{"formula": "GeO2", "sg": "P3121", "case": "diffusion of interstitial Zn, α-quartz, q=+2", "xc": "r2SCAN", "migration barrier (along [0 0 1]) [eV]": 0.20, "upper bound on the migration barrier (in all three dimensions) [eV]": 1.42}
{"formula": "Ba2NH", "sg": "R-3m", "case": "Vac(N)", "xc": "DD-RSH-CAM", "remark": "further charges may be stable", "transition level above valence band (+3/+2) [eV]": 0.62, "transition level below conduction band (+3/+2) [eV]": 1.79, "transition level above valence band (+2/+1) [eV]": 1.61, "transition level below conduction band (+2/+1) [eV]": 0.80}